Calculated properties

Formula, Space group, Case, Method, Remark, Result
As₂Se₃, -, "atomically thin sheet, in-plane ε_xx = ε_yy = +2.4%", r2SCAN, -, ionization energy 5.40 eV
V2Pt2S6TeSe, P1, -, LDA, -, magnetic moment 0.15 μB per atom
trigonal LuNaTe₂, P3m1, "P3m1-ordered, unlike-pair fraction 38%", r2SCAN, -, density of states within about 0.4 eV of the Fermi level 0.213 states/eV per atom; energy relative to the P63/mmc order 173.5 meV/atom
monoclinic H₂LuO₂S₂Y, Pm, (001) plane strained biaxially by +1.2%, PBEsol, -, volume 14.8 Å³ per atom
hexagonal MoSe₆W₂, P6̄m2, -, GFN1-xTB (tight binding), doubtful: it relaxed to a cell whose proportions differ from the given one's by over 8%, electron effective mass 1.07 electron masses
Sr2CoIn2O6, C2/m, -, PBEsol, -, magnetic moment 0.28 μB per atom
cubic ordered Sc₃Mg₀.₅Zn₀.₅O, Fm3̄m, "+1.6% biaxial strain parallel to (110), zero out-of-plane strain", r2SCAN, -, mean distance to the nearest neighbour 2.407 Å; shortest distance from Zn to its first shell of neighbours 3.120 Å; longest distance from Zn to its first shell of neighbours 3.170 Å
cubic CuZr, Pm3̄m, -, PBEsol, without LO-TO splitting, highest zone-center phonon 159 cm⁻¹
orthorhombic Be₂HgSeTe₂, C222, -, r2SCAN, -, formation energy -0.20 eV per atom
tetragonal AsBa₂CaN, P4/mmm, cell parameters taken from Sr₂CaNAs, TASK, doubtful: the gap is so narrow that the bands may be crossed or inverted, computed smallest direct gap 0.028 eV
trigonal Al₂Ca₂Se₅, P3̄m1, -, r2SCAN+D3(BJ), -, hole mass (harmonic mean over directions) 0.609 m_e; shear modulus (Hill average) 20.44 GPa; Young's modulus (Hill average) 51.75 GPa; elastic constant C11 83.26 GPa; elastic constant C12 31.54 GPa
tetragonal GaMnNi₆, P4/mmm, uniaxially strained by -1.6% along [001], WC, -, density of states within about 0.2 eV of the Fermi level 0.905 states/eV per atom; spin polarisation near the Fermi level -19.11 %; largest spin moment on one atom 2.963 μB
rhombohedral Al₂BaGeO₆, R3̄, -, SevenNet-l3i5 (machine-learned potential), without LO-TO splitting, highest zone-center phonon 650 cm⁻¹
tetragonal AsBa₂H, P4/nmm, -, r2SCANh, -, computed smallest direct gap 1.459 eV
tetragonal PdY₃Zn₂, P4/mmm, "+2.4% strain along the [001] axis, no transverse cell relaxation", LDA, -, density of states within about 0.2 eV of the Fermi level 0.734 states/eV per atom
pyrochlore O₇Ru₂Y₂, -, uniaxially strained by -1.5% along [001], PBEsol+DMFT, -, largest lasting moment of a d shell in the paramagnet 1.676 μB; largest instantaneous moment of a d shell 2.076 μB